First-principles data

| compound | space group | case | functional | remark | result | expt. |
|---|---|---|---|---|---|---|
| hexagonal-diamond Ge | - | (0001) in-plane biaxial strain of -1% | PET-OMat-S (machine-learned potential) | - | lowest q = 0 optical phonon frequency ν_opt (minus sign if imaginary) 52.79 cm^-1 | - |
| hcp Li | P6_3/mmc | +1% uniaxial deformation along [11-20] | DFT-PBE | - | density of states within about 0.2 eV of the Fermi energy 0.493 states/eV per atom; average electron speed at the Fermi level 7.627 10⁵ m/s; strain energy Es 0.100 meV/atom; uniaxial tensile stress (negative in compression) 0.031 GPa | - |
| Zr8Mo4CN3 | P-3m1 | at a pressure of 4 GPa | DFT-PBEsol | - | density of states within about 0.4 eV of the Fermi energy 0.913 states/eV per atom | - |
| InGaSSe | P-6m2 | -1% uniaxial deformation along [0001] | PBE+D3(BJ) | - | strain energy Es 0.361 meV/atom; uniaxial tensile stress (negative in compression) -0.370 GPa | - |
| Cd3ZnSSe3 | Cm | - | GLLB-SC | - | hole eff. mass (directional harmonic avg.) 0.330 m₀ | - |
| TaVO5 | P2_1/m | -2% uniaxial deformation along [100] | DFT (r2SCAN) | - | hole eff. mass (directional harmonic avg.) 2.329 m₀; strain energy Es 4.178 meV/atom; uniaxial tensile stress (negative in compression) -6.231 GPa | - |
| CrCl3 | - | sheet, on the lattice of CrBr3 | PW91 | - | net magnetic moment μ 0.8 μB per atom | - |
| B2 CuZr | - | (111) in-plane biaxial strain of -1.5% | DFT-PBE | - | cell volume per atom 17 A^3/atom | - |
| InCuSn2 | Pmma | - | RPBE | - | E_form 0.1 eV per atom | - |
| CdSiN2 | P3m1 | on the lattice of ZnSiN2 | DFT-PBE | without LO-TO splitting | top zone-centre optical mode 1210 cm^-1 | - |
| RbCoGaF6 | Imma | - | PBE+U | - | cell volume per atom 16 A^3/atom | - |
| HfTi3CN | Amm2 | -1% uniaxial strain along [100] | DFT-PBEsol | - | cell volume per atom 13 A^3/atom | - |
| InF3 | R-3c | - | DFT-PBE | - | lattice constant a 5.542 angstrom; lattice parameter c 14.62 angstrom; ρ 4.401 g cm⁻³; average nearest-neighbor distance ⟨dNN⟩ 2.106 angstrom | a = 5.419, c = 14.43 Å (VF3 type), density = 4.39 g/cm³ (hexagonal, 298 K) |
| Cs2AgYBr6 | Fm-3m | - | HSE03 | - | calculated lowest direct bandgap 4.816 eV | - |
| ordered ZrS1.5Te0.5 | Pmn2_1 | (010) in-plane biaxial strain of -1% | rev-vdW-DF2 | - | strain energy Es 2.313 meV/atom; average in-plane stress (σxx + σyy)/2 (tensile > 0) -1.488 GPa | - |
| ordered ReS1.5Se0.5 | P3m1 | - | rev-vdW-DF2 | - | density of states within about 0.2 eV of the Fermi energy 0.820 states/eV per atom; spin polarization ratio near the Fermi energy 7.48 %; maximum local spin moment 0.172 Bohr magnetons | - |
| WZ GaAs | - | in the unit cell of AlAs | GFN1-xTB (tight binding) | - | elastic stiffness coefficient c44 24.78 GPa; Hill-averaged Poisson ratio 0.349; longitudinal acoustic velocity (polycrystalline average) 5.013 km/s; vt (polycrystal) 2.413 km/s; Debye temperature (elastic) 289.6 K | unstrained GaAs (F-43m): longitudinal speed of sound = 5.15 km/s (acoustic velocity for backward Brillouin scattering), transverse speed of sound = 3.35 km/s (single crystal, 300 K, piezoelectrically active shear mode); unstrained GaAs (sphalerite, F-43m): Poisson's ratio = 0.29; unstrained GaAs (zincblende, F-43m): Debye temperature = 346 K (from elastic constants) |
| TiNbO4 | Pca2_1 | under biaxial strain of -3.6% in the (100) plane, other dimensions fixed | DFT-PBE | doubtful | density of states within about 0.4 eV of the Fermi energy 0.474 states/eV per atom; spin polarization ratio near the Fermi energy 14.18 % | - |
| ScVSi2 | Pmn2_1 | (001) in-plane biaxial strain of +1% | DFT-PBE | - | cell volume per atom 16 A^3/atom | - |
| Ca2OsH6 | Fm-3m | (110) in-plane biaxial strain of -1% | DFT-PBEsol | - | lowest q = 0 optical phonon frequency ν_opt (minus sign if imaginary) 174.0 cm^-1 | - |
| HfZrTaN3 | P2_1/m | - | PET-OMat-S (machine-learned potential) | - | E_form -1.5 eV per atom | - |
| In4Se3S | P3m1 | -0.5% uniaxial strain along [1-100] | MACE-MPA-0+D3(BJ) (machine-learned potential) | - | cell volume per atom 29 A^3/atom | - |
| AlB2N3 | Cm | +2.4% shear, axes [010] and [100] | rev-vdW-DF2 | - | average nearest-neighbor distance ⟨dNN⟩ 1.543 angstrom; minimum first-shell coordination distance d_min of B 1.480 angstrom; maximum first-shell B–neighbour separation r_max 1.492 angstrom | - |
| GeInGaS4 | I-4m2 | - | DFT (r2SCAN) | - | density of states within about 0.2 eV of the Fermi energy 0.157 states/eV per atom | - |